We ran PBEsol on Ga3AlPt4Ti4Li4 in I4mm and found that its formation energy is -0.5 eV per atom.
We ran SCAN+rVV10 on GaKSe2 in C2/c and found that its formation energy is -1.0 eV per atom.
We ran vdW-DF-cx on CoRh in P3m1 (remark: doubtful: it includes the strain energy of another functional's geometry) and found that its formation energy is 0.1 eV per atom.
When Zn2Zr3La2 in R3m is calculated with vdW-DF-cx (remark: doubtful: it includes the strain energy of another functional's geometry), the formation energy is -0.1 eV per atom.
When Cu7Rh3 in C2/m is calculated with HSE06 (remark: doubtful: it includes the strain energy of another functional's geometry), the formation energy is 0.1 eV per atom.
We ran PBEsol on SnSr4O6 in R-3c and found that its formation energy is -2.6 eV per atom.
We ran rSCAN on a freestanding sheet of VTeI in P2_1/m (1 monolayer) (remark: doubtful: it includes the strain energy of another functional's geometry) and found that its formation energy is -0.7 eV per atom.
When Nb2Co2GaSb in I-42d is calculated with HSE06, the formation energy is -0.3 eV per atom.
We ran r2SCAN on Al5Ni2Co3 in P4/mmm and found that its formation energy is -0.6 eV per atom.
When Ge2BiSbTe6 in Cm is calculated with r2SCAN (remark: doubtful: it includes the strain energy of another functional's geometry), the formation energy is 0.0 eV per atom.
When Ti2Ru in Cmcm is calculated with HSE06 (remark: doubtful: it includes the strain energy of another functional's geometry), the formation energy is -0.7 eV per atom.
When Fe5As in Cmmm is calculated with PET-OMat-S (machine-learned potential), the formation energy is 0.0 eV per atom.
We ran WC on SrBa2B2O6 in C2/m (remark: doubtful: it includes the strain energy of another functional's geometry) and found that its formation energy is -2.9 eV per atom.
When YScSi in I4/mmm is calculated with r2SCAN, the formation energy is -0.7 eV per atom.
We ran PBEsol on ZrO2 in Pca2_1 and found that its formation energy is -3.5 eV per atom. Experiment gives ZrO2 (α, P21/c) a formation enthalpy of -1097.5 kJ/mol (298 K).
We ran SevenNet-l3i5 (machine-learned potential) on Cd2Si2Sb3As in C2 and found that its formation energy is 0.0 eV per atom.
We ran r2SCAN on CaSr8Ba6 in R-3 and found that its formation energy is 0.0 eV per atom.
We ran r2SCAN on Ga5As2Sb3 in Cm and found that its formation energy is -0.3 eV per atom.
When Pb4Sr4Si3Ge in Pm is calculated with PBEsol, the formation energy is -0.3 eV per atom.
When NiBiSe in P213 is calculated with PET-OMat-S (machine-learned potential), the formation energy is -0.2 eV per atom.
When PtTi3 in Pm-3n is calculated with rev-vdW-DF2, the formation energy is -0.7 eV per atom.
When NbAu2 in I4/mmm is calculated with PET-OMat-S (machine-learned potential), the formation energy is -0.1 eV per atom.
When Pb3SSe2 in P-3m1 is calculated with r2SCAN, the formation energy is -0.7 eV per atom.
We ran PBEsol on Cs4La4Se3STe4 in R3m and found that its formation energy is -1.6 eV per atom.